Computed values

compound & system & functional & remark & vacancy-hop activation energy relative to Zr self-diffusion (migration barrier difference minus binding energy) [eV] \\
\hline
substitutional B on the Zr site in amorphous Ru$_{50}$Zr$_{50}$ & averaged over sites & r²SCAN & this method missed its lab check; a learned potential made the glass; some hops differ from the host atom's; only 1 site gave a value; sites were chosen for an easy hop of the host's atom & 0.52 \\
Ti on Zr's site in amorphous Cu50Zr50 & mean over sites & RPBE on r2SCAN geometries & the same calculation in r2SCAN missed its lab check; a learned potential made the glass; the electronic state varies in some hops; only 1 site gave a value; sites were chosen for an easy hop of the host's atom & 0.39 \\
substitutional Pt on the Zr site in amorphous ZrB$_{2}$ & averaged over sites & r²SCAN & not checked against measurements; a learned potential made the glass; some hops differ from the host atom's; some hops end in hardly any well; sites were chosen for an easy hop of the host's atom & -0.55 \\